Computed values

A Ta atom occupying a Zn lattice site in MgZn7Se8 (F-43m) (an ordered alloy, on the 4b site with 4 Se neighbours at a mean 2.47 Å, in the growth that favours it most, with chemical potentials relative to the elements of -0.07 eV for Ta and -0.24 eV for Zn) was studied in r²SCAN with HSE06 band edges (remark: not checked against measurements), where its formation energy at the VBM for charge state +2 equals -0.21 eV, its formation energy at the VBM for charge state +1 equals 0.72 eV and its energy of defect formation with the Fermi level at the gap centre equals 1.97 eV.
Al at a substitutional site complexed with Ge at a substitutional site in carbon (C) (Fd-3m) (in its lowest form at each charge) was studied in HSE06 (remark: the pair may not be bound), where its ε(+1/0) − E_VBM at ΔV/V = -1.5% (hydrostatic) equals 2.664 eV, its ε(+1/0) − E_VBM at ΔV/V = +1.5% (hydrostatic) equals 2.498 eV, its defect level (+1/0) above E_v with -2% biaxial strain in the (001) plane, in the energetically preferred orientation equals 2.632 eV, its defect level (+1/0) above E_v with +2% biaxial strain in the (001) plane, in the energetically preferred orientation equals 2.136 eV, its ε(+1/0) − E_VBM for the lowest-energy orientation under [110] uniaxial stress at -1% strain equals 2.623 eV and its ε(+1/0) − E_VBM for the lowest-energy orientation under [110] uniaxial stress at +1% strain equals 2.510 eV.
Within rev-vdW-DF2, the band of the C-C stretch of CH3 bonded to C (mixed with the rock of CH3 bonded to C; the higher in wavenumber of 2 such; 2 modes per cell) at the reacting site after the step O-H* + O-Hf(NEtMe)3* → (O)2Hf(NEtMe)2* + HNEtMe (earlier: Hf(NEtMe)4 binds at O-H and loses NEtMe as HNEtMe) on amorphous SiO2 with 4.1 OH per nm² (1.5 nm² cell) (remark: one small patch, and a learned potential made the glass; the product may have lower forms) is found to have an average interatomic distance in the bonds that stretch of 1.530 angstrom.
an O vacancy close to an interface in the HfO2:La/SiO2/Si(001) stack (1.0 Å into the amorphous HfO2 from interface 2, the first interface of SiO2 with HfO2, total charge 0, reaction: the O vacancy + H2 → 2 H on its cations) was studied in r²SCAN+rVV10 (remark: one path at one site in one model; not checked against measurements), where its E_a,fwd equals 0.43 eV, its backward barrier equals 1.08 eV and its energy of the final state relative to the initial state equals -0.64 eV.
Within HSE06, Al on Hf's site next to In on Hf's site in monoclinic HfO2 (P21/c) (charge -1, spin 1/2, about C1 symmetry, nucleus: O with 3 Hf at 2.10 to 2.14 Å and 1 O at 2.15 Å, 2.15 Å from the atom with the most spin) (remark: this charge is never the stable one) is found to have a ¹⁷O HFC principal value A_ii (lowest in magnitude) of -9.59 MHz, a ¹⁷O HFC principal value A_ii (second largest in magnitude) of -10.0 MHz, a largest-magnitude principal value of the ¹⁷O hyperfine tensor of -195 MHz and a core contribution to the ¹⁷O Fermi contact term of 52.5 MHz.
Sc-O bond scission in Sc(OH)2(H2O)-OSi(OH)3 (Sc silicate cluster model) by H2O2 in water without O-O bond cleavage (3 further explicit waters, etchant at 1 mol/L, a path on which the metal first binds the new group) was studied in ωB97M-V/C-PCM//B3LYP-D4 (remark: this method missed its lab check; the metal has fewer neighbors than in many solids, so may react far more easily than its film; the metal may hold too few waters; ωB97M-V's barriers on metals are below measured ones; forms with a further bridge, which can be much lower, were left out), where its ΔG‡ at 25 °C (maximum rise in G from the reactants or any prior on- or off-path minimum) equals 43.4 kJ/mol and its log10 of the per-bond transition state theory rate in s⁻¹ at 25 °C in 1 M etchant equals 5.2.
Within DD-r²SCAN, a La atom occupying a Zr lattice site complexed with an Y atom occupying a Hf lattice site in HZO (HfZrO4) (Pc) (an ordered alloy, in its lowest form at each charge) (remark: the pair may not be bound; not checked against measurements) is found to have a lowest diagonal component of the elastic dipole tensor in its principal axes, for charge state -2 and a Fermi level at the valence band edge (positive if it swells the crystal) of 23.6 eV, a median eigenvalue of P_ij for q = -2 and E_F = E_v (positive = lattice expansion) of 30.0 eV and a largest principal elastic dipole component, q = -2, Fermi level referenced to and set at the VBM (positive sign for lattice dilation) of 40.8 eV.
Within PBEsol on r²SCAN geometries, interstitial Mo in iridium monosilicide (IrSi) (Pnma) (remark: not checked against measurements) is found to have a heat of solution of Mo from bulk molybdenum of 3.23 eV.
gaseous Se(OH)2 (name: dihydroxoselenium) was studied in binary-encounter-Bethe (BEB) theory on G0W0 levels//ωB97X-D3(BJ) (remark: not checked against measurements), where its electron-impact ionisation rate coefficient for Maxwellian electrons at kT = 2 eV equals 2.7e-16 m³/s, its electron-impact ionisation rate coefficient for Maxwellian electrons at kT = 3 eV equals 1.9e-15 m³/s, its electron-impact ionisation rate coefficient for Maxwellian electrons at kT = 5 eV equals 1.1e-14 m³/s and its electron-impact ionisation rate coefficient for Maxwellian electrons at kT = 10 eV equals 5.6e-14 m³/s.
A C atom occupying an O lattice site complexed with interstitial H in beta-gallium oxide (C2/m) (on the O site with 3 Ga neighbours at a mean 1.91 Å, net spin 1 μB at charge 0 and 0 μB at charge -1) was studied in DD-r²SCAN (remark: one charge is never the lowest (negative U); such barriers missed their lab check, and real ones can be far lower), where its classical barrier to electron trapping by the defect in charge state 0, from configuration-coordinate curves equals 0.22 eV and its Marcus electron-capture barrier, q = 0 equals 0.23 eV.
A Ga atom occupying a Ti lattice site complexed with an O vacancy in rutile (titanium dioxide) (charge +1, atom: Ti with 5 O at 1.78 to 1.93 Å, 2.3 Å from the defect) was studied in PBEsol ΔSCF on r²SCAN geometries (remark: such values missed their lab check, which had only other elements), where its Ti 2p core-level shift relative to the perfect crystal equals -0.28 eV.
Within HSE06, an Al atom occupying a La lattice site complexed with an O vacancy in hexagonal lanthanum oxide (P-3m1) (charge +1, spin 1/2, on the O site with 6 La at a mean 2.73 Å, about Cs symmetry, nucleus: La with 6 O at 2.34 to 2.70 Å, with the most spin) is found to have a site spin magnetisation (Voronoi-cell integration) of 0.180 electrons, a net s-electron spin within the atom's projector augmented-wave sphere of 0.005 electrons, a l = 1 component of the spin population in the atom's PAW sphere of 0.013 electrons, a d-orbital spin population in the atom's PAW sphere of 0.028 electrons and a N_f↑ − N_f↓ in the atom's PAW sphere of 0.008 electrons.
a silicon dangling bond back-bonded to three O atoms with an S atom added, near the interface of SiO2 on silicon(110) (4.3 Å into the amorphous SiO2 from interface 2) was studied in r2SCAN (remark: one site in one model; a lower structure may be missing; the same calculation in HSE06 missed its lab check), where its 0/-1 CTL with respect to the VBM of Si equals 0.31 eV.
The reaction O-H* + Si2Cl6 → O-Si(SiCl3)Cl2* + HCl (first ligand exchange; SiCl3 = trichlorosilyl) on Si(100)-(2×1), with one OH and one H on each dimer, and every OH on the same side of the row (1.18 nm² cell) was studied in r²SCAN+rVV10 (remark: its k-points omit Γ, so the gap may be too wide), where its computed pre-reaction bandgap of the thin slab with surface states included equals 1.55 eV, its computed band gap of the thin slab at the transition state (surface states included) equals 1.55 eV and its computed thin-slab band gap with surface states for the product surface after any gaseous product has desorbed equals 1.55 eV.
Within PBEsol ΔSCF on r²SCAN+rVV10 geometries, a Cl atom (in Cl2HSi; bonded to Si; Cl-Si 2.03 Å) of reacted SiHCl3 (split into Cl2HSi (on O) and Cl (on Zn)) on fluorinated wurtzite ZnO(10-10) with 11.9 F per nm² (coverage 0.75 per nm²) (remark: its lab check passed, but had no case like this; the surface is metastable, as it has a lower form; other products may be lower) is found to have an E_B(Cl 2p3/2) (adsorbate-free surface E_vac = 0, calibrated to one experimental line) of 206.52 eV.
An N atom (bonded to H, C and Si) of intact adsorbed SiH2(NHtBu)2 on bare C54-TiSi2(001) (coverage 0.64 per nm²) was studied in PBEsol ΔSCF on r²SCAN+rVV10 geometries (remark: not checked against measurements; the thin slab distorts; the surface is metastable, as it has a lower form; at best metastable, as a reacted form is lower), where its core-level N 1s binding-energy shift (relative to N bonded to H, C and Si in gaseous SiH2(NHtBu)2, after adding the adsorbate-free surface's work function) equals -1.15 eV.
an N vacancy near the interface of SiO2 on the polar faces of GaN (5.9 Å into the GaN from interface 2, the N face, (000-1), of GaN against SiO2, at a site bonded to 4 Ga, Fermi level at the VBM of GaN, against N2 molecules) was studied in HSE06 (remark: one site in one model; not checked against measurements), where its ΔE_f, charge state +2 equals 0.66 eV, its ΔE_f, charge state +1 equals 1.12 eV, its ΔE_f, charge state 0 equals 4.07 eV and its ΔE_f, charge state -1 equals 7.09 eV.
Within harmonic transition-state theory on RPBE//rev-vdW-DF2, SiBr2CH3* → CH3* + SiBr2* on the Mo/Si-terminated tetragonal MoSi2(110) surface is found to have a log10(k_f/s⁻¹) at 200 °C of -3.2, a log10(k_f/s⁻¹) at 300 °C of -0.5, a log10(k_f/s⁻¹) at 400 °C of 1.4 and a log₁₀(k_−1/s⁻¹), reverse step, per site with θ = 1 for each reacting adsorbate, T = 300 °C of 5.7.
boundary diffusion of N in fcc Cu along the Σ11 (113)[1-10] symmetric tilt boundary was studied in r2SCAN (remark: this method missed its lab check), where its N_i migration barrier, [1-10] direction equals 0.99 eV and its N_i migration barrier, [33-2] direction equals 1.22 eV.
Within HSE06 (partly with r²SCAN force constants) + T-matrix, interstitial Fe in bixbyite indium oxide (charge +2, 4 unpaired electrons) (remark: not checked against measurements; the defect's scattering is probably a little low; a charged defect's resonance can depend on the cell's size; leaves out scattering by the defect's spin or reorientation; rough, as an atom is too loosely held to be harmonic; rough, as it relaxed to another structure than r2SCAN's; that move may be an artifact of one k-point) is found to have a lowest resonance frequency in phonon scattering from the phase shifts, including broad resonances of 1.2 THz.
interstitial oxygen in amorphous InGaZnO4 quenched at 270 K/ps (at a site where it rests at charge 0 as a peroxide ion, with O bonded to Ga at 1.84 Å, Zn at 2.01 Å, and O bonded to In at 2.13 Å) was studied in HISS (remark: a learned potential made the glass; not checked against measurements, and a related check on crystals missed; a single hole may be bound too weakly; one site in one model; a lower form of another sort isn't counted), where its E_CBM - E(-1/-2) equals 1.94 eV and its E(-1/-2) - E_VBM equals 1.25 eV.
An O atom (bonded to 4 Hf at 2.12 to 2.31 Å; 2.5 Å from the defect's centre; 5.2 Å into the monoclinic HfO2 from the interface) at an O vacancy (charge 0; 5.9 Å into the monoclinic HfO2 from the interface) in a stack of monoclinic HfO2(001) on amorphous SiO2 was studied in HSE06 ΔSCF (remark: atoms' shifts narrowly missed their lab check; one small model of the interface), where its O 1s core-level shift relative to the same atom in the defect-free structure equals 0.07 eV.
Within HISS + transition-state theory with r²SCAN prefactors, interstitial H in amorphous In-Hf oxide (In:Hf = 5:1) (mean over samples) (remark: a learned potential made the glass; the activation energy is too high, to judge by measurements on In-Ga-Zn oxides) is found to have a log10 diffusion coefficient (cm²/s) of the defect with charge +1 at T = 100 °C of -19.6, a log10 diffusion coefficient (cm²/s) of the defect with charge +1 at T = 200 °C of -15.7, a log10 diffusion coefficient (cm²/s) of the defect with charge +1 at T = 300 °C of -13.1 and a log10 diffusion coefficient (cm²/s) of the defect with charge +1 at T = 400 °C of -11.2.
Substitutional Sc on the Ga site at a perfect basal ⟨a⟩ screw dislocation in gallium nitride (GaN) (P6_3mc) (Burgers vector 1/3⟨11-20⟩, line along ⟨11-20⟩, core structure: shuffle set, in the middle of a six-membered ring, one defect per 12.7 Å of line) was studied in r2SCAN (remark: this method missed its lab check in Si), where its E_b to the dislocation (q = 0, E_b > 0 attractive) equals 1.00 eV.
Within harmonic transition-state theory on RPBE//rev-vdW-DF2, the reaction SiH2Cl2* → SiH2Cl* + Cl* on Si-terminated MnP-type RhSi(011) (axes b < a < c) precovered with 8.8 Cl per nm² (1.58 nm² cell) (remark: the reactant is unbound in this method, so this means little) is found to have a log10(k_f/s⁻¹) at 200 °C of -17.9, a log10(k_f/s⁻¹) at 300 °C of -12.7 and a log10(k_f/s⁻¹) at 400 °C of -9.1.
the aqueous cleavage of the B-O bond of B(OH)2-OSi(OH)3 (a cluster model of borosilicate glass) by H3PO4 with H3O⁺ (3 further explicit waters, etchant at 1 mol/L, its parts already together, associative path) was studied in ωB97M-V/SMD//B3LYP-D4 (remark: this method missed its lab check), where its electronic energy of the first saddle point (B–O bond formation) measured from the separated reactants equals -27.4 kJ/mol, its electronic energy of intermediate 1 (adduct) referenced to the infinitely separated reactants equals -39.2 kJ/mol, its electronic energy of the second transition state (hydrogen transfer) with respect to the isolated reactants equals -12.9 kJ/mol, its electronic energy of the second intermediate (adduct) relative to the isolated reactants equals -19.4 kJ/mol and its electronic energy of the third transition state (B–O bond breaking) with respect to the separated reactants equals -22.0 kJ/mol.
Mn in solid solution in zirconium (Zr) (P6_3/mmc) was studied in PBEsol on r²SCAN geometries (remark: the same calculation in r2SCAN missed its lab check), where its Q_int (equilibrium, from the most stable site) equals 0.66 eV.
The band of the wag of NH2 bonded to Hf and Si (mixed with the twist of NH2 bonded to Hf and Si; one mode per cell) at the reacting site after the step N-H* + HfCl4 → N-HfCl3* + HCl on β-Si3N4(10-10) with NH2 and NH coverages of 4.5 and 4.5 nm⁻² (1.3 nm² cell) was studied in rev-vdW-DF2 (remark: such values missed their lab check in r2SCAN+rVV10; the product may have lower forms), where its ν̃_harm equals 959 1/cm.
Within r2SCAN, Ge on Al's site at the Sb core of the 90° Shockley partial in AlSb (F-43m) (Burgers vector 1/6⟨112⟩, line along ⟨110⟩, glide plane (111), core structure: glide set, with the double-period reconstruction, one defect per 17.5 Å of line) (remark: this method missed its lab check in Si; includes the potential of a charged line, which depends on the cell) is found to have an E_b to the dislocation (E_b > 0 attractive), E_F − E_VBM = 0.31 eV of -0.03 eV and an E_b to the dislocation (E_b > 0 attractive), E_F − E_VBM = 0.77 eV of 1.05 eV.
A C atom (in C5H13O2Si; bonded to 3 H and O; one of 2 alike) of reacted Si(nPr)(OMe)3 (split into C5H13O2Si (on W) and CH3O (on W)) on uncovered (110) face of tungsten (coverage 0.67 per nm²) was studied in RPBE ΔSCF on r²SCAN+rVV10 geometries (remark: its lab check passed, but had no case like this; other products may be lower), where its BE(C 1s) relative to the Fermi edge with single-line experimental calibration equals 286.31 eV.
Within HSE06 at r²SCAN's lattice, a B atom occupying a Si lattice site complexed with interstitial O in 4H-silicon carbide (4H polytype, charge -1, Cs symmetry, local vibrational mode: the 3rd highest of 5) (remark: may lie within the host's longitudinal optical band) is found to have a ν_harm of 1006 1/cm.
A Mo atom occupying an Al lattice site in ScAl (Pm-3m) (rich limits set by the pure elements or spontaneous vacancies, ignoring other compounds) was studied in optB86b-vdW on r²SCAN geometries (remark: not checked against measurements), where its Mo impurity formation energy in the Sc-rich limit, referenced to bulk Mo equals -0.81 eV and its Mo impurity formation energy in the Al-rich limit, referenced to bulk Mo equals 0.14 eV.